Simulation summary

Compound, Space group, Case, Method, Remark, Result
hexagonal NbN, "P-6m2, no. 187", "antimony diffusing by the vacancy mechanism, on Nb's site, paired with a vacancy of Nb", optB86b-vdW on r²SCAN geometries, the same calculation in r2SCAN missed its lab check, diffusion activation energy at constant vacancy concentration 2.70 eV
the reaction CH3CH2CH3* → CH3CHCH3* + H* on Al-terminated NiAl(100), -, -, harmonic transition-state theory on RPBE//rev-vdW-DF2, -, "log10 of the reverse rate constant in s⁻¹ at 300 °C, per site at unit coverages 0.7; reactive sticking coefficient at 300 °C (log10) -13.7"
α-cristobalite SiO2(101) surface with 4.9 single silanol groups per nm², -, "band of the O-H stretch of hydrogen-bonded OH bonded to Si (the lower in wavenumber of 2 such; one mode per cell) at the reacting site after the step O-H* + SiMe3(NEt2) → O-SiMe2(NEt2)* + CH4, 1.6 nm² cell", DFT-PBEsol, not checked against measurements; the product may have lower forms, "infrared intensity I_⊥ (per cell, field perpendicular to the surface plane) 1400 km/mol"
bare α-Al2O3(0001), -, "Cl atom (in Cl2Si; bonded to Si, and to Al of the surface; Cl-Si 2.35 Å, Cl-surface Al 2.28 Å) of the adsorbed product of the step SiCl3* → SiCl2* + Cl* (earlier: Si2Cl6 dissociates at its bond to SiCl3; SiCl3 = trichlorosilyl), coverage 0.73 per nm²", HSE06 ΔSCF on r²SCAN+rVV10 geometries, "its lab check passed, but had no case like this; the product may have lower forms", "Cl 2p3/2 binding energy (referenced to the vacuum level of the adsorbate-free surface, calibrated to one measured line) 205.20 eV"
reaction Rh(hfac)(CO)2* → Rh(CF3C(O)CC(CF3)O)(CO)2* + H* on Rh(100), -, hfac: hexafluoroacetylacetonate, harmonic transition-state theory on rev-vdW-DF2, this method missed its lab check on barriers, "log10 of the forward rate constant in s⁻¹ at 200 °C 2.6; log10 of the forward rate constant in s⁻¹ at 300 °C 4.5; log10 of the forward rate constant in s⁻¹ at 400 °C 5.8; log10 of the reverse rate constant in s⁻¹ at 300 °C, per site at unit coverages 5.0; reactive sticking coefficient at 300 °C (log10) 0.0"
bare GaN(10-10), -, "ordered monolayer of the carboxylic acid C3H6O2 (R-COOH → RCOO* + H*, R = ethyl, H* on a surface anion), 4.06 molecules per nm², 2 per cell", rev-vdW-DF2, this kind of calculation missed its lab check; such changes were mostly too negative, coating-induced vacuum level shift without band bending -0.95 eV
orthorhombic HfO2, "Pca2_1, no. 29", "scandium substituting for hafnium (Sc_{Hf}), charge 0, spin 1/2, about C1 symmetry, nucleus: O with 2 Hf at 2.02 to 2.11 Å and 1 Sc at 2.16 Å, 2.68 Å from the atom with the most spin", PBEsol on HSE06 geometries, "a lower, rearranged state exists; the electron may be partly the host's own", ¹⁷O isotropic hyperfine coupling constant -4.50 MHz; anisotropic ¹⁷O hyperfine coupling constant b (A∥ = a + 2b) -13.4 MHz; N↑ − N↓ in the atom's Voronoi cell 0.086 electrons
zinc-blende GaP, F-43m, "Os on Ga's site, net spin 2 μB at charge -1 and 3 μB at charge -2", DFT-HSE06, the spin is unsure; such values missed their lab check, "relaxation energy in charge state -1, from the equilibrium geometry of charge state -2 0.16 eV; Huang-Rhys parameter for charge state -1, from the relaxed geometry of charge state -2 8.2; effective mode energy in charge state -1, one-dimensional -1/-2 configuration coordinate 18 meV; relaxation energy in charge state -2, from the equilibrium geometry of charge state -1 0.15 eV; Huang-Rhys parameter for charge state -2, from the relaxed geometry of charge state -1 7.8; effective mode energy in charge state -2, one-dimensional -1/-2 configuration coordinate 17 meV"
ZrS2/CuInP2Se6 heterostructure (monolayer on polar monolayer), -, "√3×√3 on 1×1 cells, rotated by 30°, the polar layer strained to fit, the polar layer's dipole away from ZrS2, which lies on its side without the Cu", HSE06 on r²SCAN+rVV10 geometries, not checked against measurements, "VBM vs. top-side vacuum level at Γ (supercell, folded BZ) -6.403 eV; contribution of layer 1 from the bottom to the valence band maximum 100 %; contribution of layer 2 from the bottom to the valence band maximum 0.00 %; conduction band edge at M in the supercell's folded zone, relative to the vacuum above -5.105 eV; CBM weight on layer 1 from the bottom 2 %; CBM weight on layer 2 from the bottom 98 %"
pristine W(110), -, "C atom (bonded to 2 H and 2 C; one of 2 alike) of intact adsorbed (benzene)(1,3-cyclohexadiene)ruthenium, coverage 0.88 per nm²", PBEsol ΔSCF on r²SCAN+rVV10 geometries, "not checked against measurements; partly dissociated, with a bond stretched by over 18%", "core-level C 1s binding-energy shift (relative to C bonded to 2 H and 2 C in gaseous Ru(C6H6)(chd), after adding the adsorbate-free surface's work function) 0.14 eV"
monoclinic (P21/c) HfO2 with Lu on 6.25% of the cation sites and compensating vacancies on 1.56% of the O sites, -, "clamped to the polar phase's (111) plane at 0% biaxial strain, in its own lowest orientation, one quasi-random Hf30Lu2O63 cell", r²SCAN+rVV10, not checked against measurements; the monoclinic phase is strongly distorted, "tr(ε^S)/3 (static, relative) 27.7; static out-of-plane κ at fixed strain, long axis ≈55° and twofold axis ≈55° from the film normal, normal within its acute angle 23.7; average ion-clamped dielectric constant ε_∞ 4.51; lowest principal static dielectric constant at constant strain 15.8; intermediate principal value of the clamped static dielectric tensor 22.2; largest principal low-frequency dielectric constant, clamped (fixed strain) 45.0"
wurtzite AlN, P63mc, "Zr on Al's site next to a vacancy of N, charge 0, spin 1, about Cs symmetry, nucleus: Al with 4 N at 1.87 to 1.90 Å, 5.31 Å from the atom with the most spin, mean of 2 alike", r²SCAN on HSE06 geometries, "rough, as it's sensitive to the k-mesh; the isotropic part lacks core polarization", ²⁷Al Fermi contact coupling A_iso 7.30 MHz; b(²⁷Al) = (A_∥ − A_iso)/2 0.92 MHz
amorphous oxide of Ga and Zn in the atomic ratio 1:1, -, "O atom (bonded to 1 Ga and 3 Zn; 3.08 Å from the defect) at an O vacancy with one H 2.5 Å away (charge -1; as H on metal; the missing O was bonded to 1 Ga and 2 Zn; the metals nearest to the vacant site are Ga at 1.6 Å, Zn at 1.7 Å, Zn at 2.2 Å, Ga at 2.9 Å and Ga at 3.3 Å)", DFT-r2SCAN, "not checked against measurements; a learned potential made the glass; metals trap two of the electrons; without the cell's charged background, about 0.2 eV higher per unit of positive charge; with the core hole its sign may differ", initial-state oxygen 1s core-electron binding energy minus its mean value in the film without defects -0.38 eV; initial-state O 1s core-level shift (CLS) from the same atom's binding energy in the pristine structure -0.06 eV
gaseous SiH2(OH)2, -, name: dihydroxysilane, binary-encounter-Bethe (BEB) theory on G0W0 levels//ωB97X-D3(BJ), not checked against measurements, "rate coefficient for ionization by electron impact (Maxwell–Boltzmann distribution, k_BT_e = 2 eV) 7.6e-17 m³/s; rate coefficient for ionization by electron impact (Maxwell–Boltzmann distribution, k_BT_e = 3 eV) 8.7e-16 m³/s; rate coefficient for ionization by electron impact (Maxwell–Boltzmann distribution, k_BT_e = 5 eV) 7.2e-15 m³/s; rate coefficient for ionization by electron impact (Maxwell–Boltzmann distribution, k_BT_e = 10 eV) 4.4e-14 m³/s"
CaF2, Fm-3m, "V migration by the interstitial mechanism, path: the lowest for long-range travel, charge +2", DFT-r2SCAN, depends on the cell's size; the supercell may bias an open shell's anisotropy; not checked against measurements, "lowest eigenvalue of the saddle-point elastic dipole tensor relative to the orientation-averaged ground state (positive for lattice expansion) 0.0 eV; intermediate principal value of the saddle-point elastic dipole tensor relative to the orientation-averaged ground state (positive = expansive) 5.5 eV; highest principal value of the activation elastic dipole tensor (saddle point minus orientation-averaged ground state, positive for expansion) 16.1 eV"
surface reaction MoH2* + H* → MoH* + H2* on an Mo/Si-terminated tetragonal MoSi2(110) slab, -, -, r²SCAN+rVV10//rev-vdW-DF2, this method puts whole depositions too far uphill, ΔE_r (each adsorbed species calculated separately) 0.68 eV